DFT results

Formula  Space group  Method  Mean distance from the W site to its 4 nearest neighbours [Å]
V2W2C3  #12  r2SCAN meta-GGA  2.115
La2W2C3  C2/m  r2SCAN meta-GGA  2.073
Hf2W2C3  #12  r2SCAN meta-GGA  2.129